{"compound": "Rh2CuAl3(101)", "space_group": "P4/mmm", "system": "11.2 Å film", "method": "DFT-r2SCAN", "average DOS within approximately ±0.2 eV of the Fermi level [states/eV per atom]": 0.372}